r²SCAN molecular dynamics run on initially bare Al(111), then modified (added F: 7.3 per nm²), recoil ejection of AlF from the surface, kick along the outward normal to the group AlF as a whole with ligands that it shared with its neighbours, which has 7 Al-Al and 1 F-Al bonds to the surface and whose Al lies 4.69 Å below the highest atom, 0.83 nm² cell at 0 K (remark: not checked against measurements) finished: outward kinetic energy left to the AlF once it has escaped (estimated after a recoil of 5.364 eV) = 0.12 eV, outward kinetic energy left to the AlF once it has escaped (estimated after a recoil of 5.659 eV) = 0.36 eV, outward kinetic energy left to the AlF once it has escaped (estimated after a recoil of 6.135 eV) = 0.83 eV